According to MACE-MPA-0 (machine-learned potential), VRuNb2O8 (space group Immm) (+2% biaxial strain in the (001) plane) has a strain energy E_s of 13.07 meV atom⁻¹ and an avg. in-plane stress (+ = tension) of 8.819 GPa. At the PBE+D3(BJ) level, BrNbP (space group P-6m2, hexagonal) shows a formation energy of -0.4 eV per atom. At the DFT (PBEsol) level, ordered Mg0.5Zn0.5O (space group P3m1, trigonal) shows a V/N of 12 Å³/atom. At the rev-vdW-DF2 level, ordered HfS1.5Se0.5 (space group P3m1, trigonal) shows a V/N of 23 Å³/atom. At the DFT (PBE) level, La4Ni6Rh6Si (space group Im-3m, cubic) shows a V/N of 17 Å³/atom. At the PBE+D4 level, an ultrathin sheet of BiSbTe3 (+1.5% in-plane uniaxial strain perpendicular to the shortest lattice vector) shows a conduction band minimum below the vacuum level of 4.3 eV. At the DFT (PBE) level, BaSrTi2O6 (space group P4/mmm) shows a computed band gap of 1.7 eV. As measured, Ba0.5Sr0.5TiO3 (alloy, Pm-3m) has an optical gap of 3.05 eV (film, spin-coated at 5500 rpm on Si(100), annealed 850 C, reflectance Tauc plot). According to DFT (PBEsol), Al4Cu (space group Ccce, orthorhombic) has a theoretical density of 3.445 g cm⁻³, a mean nearest-neighbor separation of 2.442 Å, an a of 5.522 Å, a unit cell dimension b of 10.86 Å, a unit cell dimension c of 5.516 Å and an average nearest-neighbor distance at the 8-coordinate Cu site of 2.464 Å. At the DFT (PBEsol) level, Al3As2Ga3N4 (space group Pmm2, orthorhombic) (+1% [010] uniaxial strain) shows a density of states within about 0.4 eV of the Fermi energy of 0.143 states/eV per atom, a strain energy E_s of 0.400 meV atom⁻¹ and a uniaxial stress (tension positive) of 0.859 GPa. According to HSE06@PBE, an ultrathin sheet of ordered Bi2Se0.5Te2.5 has a computed band gap of 1.4 eV. At the r2SCAN meta-GGA level, B2 MgSc (space group Pm-3m) (+0.8% uniaxial strain along [110]) shows a V/N of 23 Å³/atom. According to WC, LaYRh6Al4 (space group P6/mmm) (remark: doubtful: it includes the strain energy of another functional's geometry) has a formation energy of -0.9 eV per atom. According to PBE+U, GdPdSi3 (space group P2/m, monoclinic) has a formation energy of -0.6 eV per atom. At the DFT (PBEsol) level, ordered Cd0.25Zn0.75S (space group Amm2, orthorhombic) shows a V/N of 22 Å³/atom. According to HSE06 hybrid DFT, an ultrathin sheet of H2O2Zn (ε_biax = +0.5% in plane) has a VBM depth below vacuum of 5.0 eV. According to HSE06@PBE, ZnHgI4 (space group P-4m2) has a computed band gap of 2.5 eV.